First-principles data

OH-terminated amorphous SiO$_{2}$ (4.1 OH nm⁻²), reaction O-H* + Ru(EtCp)2 → O-Ru(EtCp)* + EtCpH (Ru(EtCp)2 = bis(ethylcyclopentadienyl)ruthenium) at a full inhibitor layer of HCOOH (bound by HCOOH + OH* → CHO2* + H2O; 4.1 per nm²), less one molecule per cell,, 1.45 nm² cell, gas at 10 Pa by transition-state theory on r2SCAN+rVV10 (remark: not checked against measurements; from a constrained structure, not a true saddle; one patch of a glass that a learned potential made; the slab has a lower form; with estimated vibrations) → lg(r$_{net}$ / s⁻¹) per site, competing pathways excluded, T = 150 °C -28.0, lg(r$_{net}$ / s⁻¹) per site, competing pathways excluded, T = 250 °C -23.3, lg(r$_{net}$ / s⁻¹) per site, competing pathways excluded, T = 350 °C -20.0
formation of CH$_{3}$CCH$_{2}$* and an adsorbed hydrogen atom from CH$_{3}$CCH$_{3}$* on silicon-terminated C49-type TiSi$_{2}$(021) (Miller indices for a < c < b) by RPBE//rev-vdW-DF2 (remark: not checked against measurements) → reaction energy relative to isolated adsorbed species, without coadsorbate interactions -0.18 eV
amorphous In-Ga-Zn oxide (In:Ga:Zn = 1:4:1), O atom (bonded to 1 In and 2 Ga; 3.53 Å from the defect) at an O vacancy (charge +2; the missing O was bonded to 1 In and 2 Ga; nearest metals Ga at 1.7 Å, Ga at 2.1 Å, In at 2.8 Å, Zn at 3.0 Å and Ga at 3.4 Å) by LAK on r2SCAN geometries (remark: such values missed their lab check; a learned potential made the glass) → C_Q (e²qQ/h) of ¹⁷O 3.92 MHz
surface-bound AlH$_{2}$(MeNC(Me)NMe) on Ru(0001), Me-amd: N,N'-dimethylacetamidinate by rev-vdW-DF2 (remark: some starts fell apart, so it may be short-lived) → d_Al–H of the adsorbed species 1.93 angstrom
tetragonal P42/nmc phase of ZrO$_{2}$ with La (6.25% of cation sites) and Ti (3.12% of cation sites), charge-balanced by vacancies on 1.56% of the O sublattice, stress-free, one quasi-random Zr29La2TiO63 cell by DFT-HSE06 (remark: not checked against measurements; the tetragonal cell is distorted, and is tetragonal only on average) → mean optical dielectric constant 4.70
amorphous HfO2 with 6.7 OH per nm², reaction [C6H6N]* + Hf(MeCp)2Me2 → Me* + [C6H6N]Hf(MeCp)2Me (Hf(MeCp)2Me2 = dimethylbis(methylcyclopentadienyl)hafnium) at a full inhibitor layer of aniline (bound by aniline + OH* → C6H6N* + H2O; 4.2 per nm²), 1.19 nm² cell by HSE06-D3(BJ)//r2SCAN+rVV10 (remark: not checked against measurements; one patch of a glass that a learned potential made) → reaction energy before product desorption, relative to the separated reactants -0.80 eV, reaction energy to the fully separated products, referenced to the separated reactants 0.47 eV
H-passivated Si(001)-2×1, neutral Pb atom on Si's site, 2.36 nm² cell by HSE06-D3(BJ)//r2SCAN+rVV10 (remark: its k-points omit Γ, so the gap may be too wide) → calculated gap of the thin slab with its surface states (with Pb in the third atomic layer (between the dimer rows)) 1.77 eV, highest occupied level of the slab (with Pb in the third atomic layer (between the dimer rows), relative to vacuum) -5.21 eV, lowest unoccupied level of the slab (with Pb in the third atomic layer (between the dimer rows), relative to vacuum) -3.45 eV, calculated gap of the thin slab with its surface states (with Pb in the third atomic layer (under a dimer row)) 1.77 eV, highest occupied level of the slab (with Pb in the third atomic layer (under a dimer row), relative to vacuum) -5.27 eV, lowest unoccupied level of the slab (with Pb in the third atomic layer (under a dimer row), relative to vacuum) -3.50 eV
free pair of neutral manganese and cesium atoms, lowest electronic state found, spin-unrestricted by scalar-relativistic r2SCAN → ⟨S^2⟩ at 0.7 Å separation 0.00, ⟨S^2⟩ at 0.8 Å separation 0.00, ⟨S^2⟩ at 0.9 Å separation 0.00, ⟨S^2⟩ at 1 Å separation 0.00, ⟨S^2⟩ at 1.1 Å separation 0.00, ⟨S^2⟩ at 1.2 Å separation 2.01
amorphous InGaZnO4, O atom (bonded to 2 In and 1 Ga; 3.54 Å from the defect) at an O vacancy holding one H (charge +1; as H on metal; the missing O was bonded to 2 In and 1 Zn; nearest metals In at 2.0 Å, In at 2.2 Å, Zn at 2.6 Å, Ga at 3.4 Å and Ga at 3.6 Å) by DFT-r2SCAN (remark: such values missed their lab check; a learned potential made the glass; includes a lasting rearrangement of the glass) → C_Q (e²qQ/h) of ¹⁷O 5.62 MHz, electric-field-gradient (EFG) asymmetry η 0.71
rutile (TiO$_{2}$), missing titanium atom, charge -1, spin 1/2, about C1 symmetry, nucleus: O with 1 O at 1.30 Å and 2 Ti at 2.14 to 2.37 Å, 1.3 Å from the atom with the most spin by PBEsol on HSE06 geometries (remark: this charge is never the stable one; the state is in doubt) → isotropic part of the ¹⁷O hyperfine tensor -16.9 MHz, oxygen-17 anisotropic hyperfine constant b, defined by A∥ = a + 2b -64.3 MHz, nuclear quadrupole coupling constant of ¹⁷O -13.1 MHz, Voronoi atomic spin population ρ 0.383 electrons
amorphous multicomponent oxide with In, Ga and Zn cations in a mole ratio of 3:1:2, H atom (neighbours Zn at 1.68 Å (which has 3 O), Zn at 1.79 Å (4 O); nearest O at 2.58 and 2.59 Å) at interstitial H (charge 0; as H on metal; nearest metals Zn at 1.7 Å, Zn at 1.8 Å, Zn at 3.0 Å, In at 3.6 Å and In at 3.7 Å) by DFT-r2SCAN (remark: a learned potential made the glass; the structure isn't a minimum in HSE06; this form is never the stable one in HSE06) → isotropic hyperfine coupling a$_{iso}$(¹H) 326 MHz, ¹H hyperfine coupling tensor principal component (smallest in magnitude) 323 MHz, ¹H HFCC (intermediate-magnitude principal component) 325 MHz, largest-magnitude principal value of the ¹H hyperfine tensor 329 MHz
reaction SiCl* → Cl* + Si* on Sc/Si-terminated ScSi(010) (axes c < a < b) by rev-vdW-DF2 (remark: not checked against measurements; a bond is so stretched that an adsorbate may be little more than its pieces; the program warned about an electronic state) → reaction energy relative to isolated adsorbed species, without coadsorbate interactions -1.16 eV